Task: estimate the r2SCAN+rVV10//rev-vdW-DF2 result for cyclo[C(CHC)CHCHCHCHCH]* → cyclo[C(CHC)CHCCHCHCH]* + H* on Ru(0001) (remark: not checked against measurements).
Answer: reaction energy (each species adsorbed separately) 0.29 eV

Task: estimate the r2SCAN+rVV10 result for the reaction NMe2* → MeN=CH2* + H* (ligand's decomposition on a metal; following HNMe2 → NMe2* + H) on bare Mo(110) (1.12 nm² cell) (remark: not checked against measurements).
Answer: reaction energy -0.50 eV and reaction energy (to the product, at the best site found) -0.92 eV